At the r2SCAN+SOC level, Sn4CuPd2 (space group R-3m, #166) ((11-20) biaxial strain, ε = +3%) shows a density of states within about 0.2 eV of the Fermi level of 0.368 states/eV per atom.
At the TASK level, PdCoAs (space group P4/nmm, #129) shows a density of states within about 0.2 eV of the Fermi level of 0.203 states/eV per atom.
According to rev-vdW-DF2, Pt2MoS6 (space group C2/m, #12) (in the MoPt2Se6 lattice) has a density of states within about 0.2 eV of the Fermi level of 0.314 states/eV per atom, a spin polarisation near the Fermi level of 59.78 % and a largest spin moment on one atom of 1.503 μB.
According to MS2, Mo5V3 (space group P4/mmm, #123) has a density of states within about 0.2 eV of the Fermi level of 0.564 states/eV per atom.
According to MVS, SnAuCo2 (space group P4/mmm, #123) (+2% (100) biaxial strain, out-of-plane dimension fixed) has a density of states within about 0.2 eV of the Fermi level of 1.272 states/eV per atom, a mean Fermi velocity of 2.409 10⁵ m/s, a spin polarisation near the Fermi level of -73.38 % and a largest spin moment on one atom of 1.571 μB.
At the DFT (LDA) level, CoPdGe2Si2 (space group R-3m) (on the lattice of RuPdGe2Si2) shows a density of states within about 0.2 eV of the Fermi level of 0.338 states/eV per atom.
According to OFR2, Zr2CoNi3Ge3 (space group Amm2) (+2% biaxial strain in the (001) plane, other dimensions held) has a density of states within about 0.2 eV of the Fermi level of 0.716 states/eV per atom.
According to AM05, PbGe7 (space group P-4m2, #115) has a density of states within about 0.2 eV of the Fermi level of 0.087 states/eV per atom.
According to DFT-r2SCAN, InCuAu2 (space group P4/mmm, #123) has a density of states within about 0.2 eV of the Fermi level of 0.273 states/eV per atom and a mean Fermi velocity of 12.29 10⁵ m/s.
At the DFT-HSE06 level, Hf3B4 (space group Immm, #71) (at 10 gigapascals) shows a density of states within about 0.2 eV of the Fermi level of 0.204 states/eV per atom.
According to DFT-r2SCAN, LaIrPd (space group Imma) has a density of states within about 0.2 eV of the Fermi level of 0.601 states/eV per atom.
According to DFT (LDA), Au3AgIn4 (space group R3) has a density of states within about 0.2 eV of the Fermi level of 0.273 states/eV per atom.
At the MS2 level, Ru2HfGe2 (space group I4/mmm) shows a density of states within about 0.2 eV of the Fermi level of 0.324 states/eV per atom.
At the DFT-PBEsol level, CuRh4Sc5 (space group P4/mmm, #123) (sheared by +3% between the [100] and [001] axes) shows a density of states within about 0.2 eV of the Fermi level of 0.434 states/eV per atom, an energy relative to the unstrained cell of 2.528 meV/atom and a shear stress of 1.710 GPa.
According to DFT (LDA), Bi2STeH2 (space group P-3m1, #164) has a density of states within about 0.2 eV of the Fermi level of 0.098 states/eV per atom.
According to DFT-PBEsol, Hf3Nb3Pt2 (space group Pmm2) has a density of states within about 0.2 eV of the Fermi level of 0.651 states/eV per atom.
At the DFT-PBEsol level, CoCu4In (space group F-43m) (+0.8% biaxial strain in the (001) plane) shows a density of states within about 0.2 eV of the Fermi level of 0.799 states/eV per atom, a spin polarisation near the Fermi level of -51.90 %, a largest spin moment on one atom of 1.111 μB, an energy relative to the unstrained cell of 0.578 meV/atom and a mean in-plane stress, positive in tension of 1.327 GPa.
According to DFT-r2SCAN, Ga2CuTa (space group P4/mmm, #123) has a density of states within about 0.2 eV of the Fermi level of 0.206 states/eV per atom, a mean Fermi velocity of 7.925 10⁵ m/s, a shear modulus (Hill average) of 83.57 GPa, a Young's modulus (Hill average) of 213.5 GPa, an elastic constant C11 of 256.9 GPa and an elastic constant C12 of 110.2 GPa.
According to DFT-PBEsol, Ni3Pd2Co2 (space group Cm, #8) (sheared by +4.5% between the [010] and [100] axes) has a density of states within about 0.2 eV of the Fermi level of 1.139 states/eV per atom, a spin polarisation near the Fermi level of -75.65 %, a largest spin moment on one atom of 1.890 μB, an energy relative to the unstrained cell of 10.15 meV/atom and a shear stress of 6.096 GPa.
At the DFT (LDA) level, Mn5Ni (space group Amm2) shows a density of states within about 0.2 eV of the Fermi level of 1.301 states/eV per atom.
At the DFT-HSE06 level, Y2Ag2Ga3 (space group C2/m) shows a density of states within about 0.2 eV of the Fermi level of 0.311 states/eV per atom.
At the DFT (LDA) level, FePt2Ni (space group P4/mmm) (+0.75% biaxial strain in the (001) plane) shows a density of states within about 0.2 eV of the Fermi level of 0.947 states/eV per atom, a mean Fermi velocity of 3.004 10⁵ m/s, a spin polarisation near the Fermi level of -55.64 % and a largest spin moment on one atom of 3.068 μB.
At the DFT-r2SCAN level, BiNiNO (space group P4/nmm, #129) (at 12 gigapascals) shows a density of states within about 0.2 eV of the Fermi level of 0.218 states/eV per atom.
At the DFT (LDA) level, NiK2Br4 (space group I4/mmm, #139) shows a density of states within about 0.2 eV of the Fermi level of 0.249 states/eV per atom, a spin polarisation near the Fermi level of 11.93 % and a largest spin moment on one atom of 0.297 μB.